According to DD-PBE0 on HSE06 geometries, a pair made of Sc incorporated on the Si sublattice and vanadium incorporated on the Si sublattice in 4H-silicon carbide (4H polytype, charge -1, spin 1/2, on the quasi-cubic site of Si and the quasi-cubic site of Si, about C1 symmetry, nucleus: Sc with 4 C at 2.10 to 2.14 Å, part of the defect, 3.09 Å from the atom with the most spin) has a Voronoi atomic spin population ρ of -0.006 electrons.
According to DD-PBE0 on HSE06 geometries, a pair made of Ca incorporated on the Hf sublattice and Si incorporated on the Hf sublattice in monoclinic hafnium oxide (P2₁/c) (charge -1, spin 1/2, about C1 symmetry, nucleus: Si with 5 O at 1.67 to 1.84 Å, part of the defect, 1.73 Å from the atom with the most spin) (remark: this charge is never the stable one) has a Voronoi atomic spin population ρ of -0.004 electrons.
According to DD-PBE0 on HSE06 geometries, a pair made of Hf incorporated on the La sublattice and the O self-interstitial in hexagonal lanthanum oxide (charge 0, spin 1/2, about Cs symmetry, nucleus: La with 8 O at 2.38 to 2.97 Å, 2.97 Å from the atom with the most spin, mean of 2 alike) (remark: this charge is never the stable one) has a Voronoi atomic spin population ρ of -0.008 electrons.
At the r²SCAN on HSE06 geometries level, a pair made of Al incorporated on the Zr sublattice and Ta incorporated on the Hf sublattice in ordered Hf₀.₅Zr₀.₅O₂ (Pc) (polar orthorhombic phase, Hf and Zr in alternate (001) planes, charge -1, spin 1/2, about C1 symmetry, nucleus: Zr with 7 O at 2.05 to 2.31 Å, 3.43 Å from the atom with the most spin) shows a Voronoi atomic spin population ρ of 0.009 electrons.
According to PBEsol on HSE06 geometries, a pair made of Si on the N site and Ti incorporated on the Si sublattice in beta-silicon nitride (charge +3, spin 1, on the N site with 3 Si at a mean 1.74 Å, about Cs symmetry, nucleus: Si with 4 N at 1.72 to 1.78 Å, 3.99 Å from the atom with the most spin, mean of 2 alike) has a Voronoi atomic spin population ρ of 0.005 electrons.
At the DFT-HSE06 level, a pair made of F incorporated on the O sublattice and Hf incorporated on the Zr sublattice in m-zirconia (charge 0, spin 1/2, on the O site with 3 Zr at a mean 2.09 Å, about C1 symmetry, nucleus: F with 1 Hf at 2.12 Å and 2 Zr at 2.23 to 2.29 Å, part of the defect, 2.23 Å from the atom with the most spin) shows a Voronoi atomic spin population ρ of 0.046 electrons and a N_p↑ − N_p↓ in the atom's PAW sphere of 0.007 electrons.
At the DFT-HSE06 level, Al on Si's site next to Y on Hf's site in HfSiO4 (I41/amd) (charge -1, spin 1/2, about Cs symmetry, nucleus: Si with 4 O at 1.62 to 1.63 Å, 3.49 Å from the atom with the most spin, mean of 2 alike) shows a Voronoi atomic spin population ρ of 0.000 electrons.
At the PBEsol on HSE06 geometries level, Cr incorporated on the Si sublattice in disilicon dinitride oxide (Si₂N₂O) (Cmc2₁) (charge -2, spin 2, about C1 symmetry, nucleus: Cr with 1 O at 1.90 Å and 3 N at 1.97 to 2.10 Å, part of the defect and with the most spin) shows a Voronoi atomic spin population ρ of 3.475 electrons.
According to DD-PBE0 on HSE06 geometries, Sn on C's site next to a vacancy of C in C (Fd-3m) (charge 0, spin 1, about D3d symmetry, nucleus: Sn with 6 C at 2.09 Å, part of the defect, 2.09 Å from the atom with the most spin) has a Voronoi atomic spin population ρ of 0.008 electrons.
According to PBEsol on HSE06 geometries, a pair made of a substitutional Te impurity and a substitutional Zn impurity in diamond cubic silicon (charge +1, spin 1/2, about Cs symmetry, nucleus: Zn with 3 Si at 2.32 to 2.39 Å and 1 Te at 2.69 Å, part of the defect, 2.39 Å from the atom with the most spin) (remark: probably depends on the cell's size) has a Voronoi atomic spin population ρ of 0.071 electrons.
According to PBEsol on HSE06 geometries, F on O's site next to Zn on Al's site in alpha-Al2O3 (R-3c) (charge -1, spin 1/2, about C1 symmetry, nucleus: F with 2 Al at 1.75 to 2.10 Å and 1 Zn at 2.06 Å, part of the defect, 2.06 Å from the atom with the most spin) (remark: this charge is never the stable one) has a Voronoi atomic spin population ρ of 0.138 electrons.
According to DD-PBE0 on HSE06 geometries, a pair made of Ag incorporated on the Zn sublattice and Si incorporated on the Zn sublattice in wurtzite zinc oxide (charge +2, spin 1/2, about C1 symmetry, nucleus: Zn with 4 O at 1.96 to 1.98 Å, 3.1 Å from the atom with the most spin) has a Voronoi atomic spin population ρ of 0.009 electrons.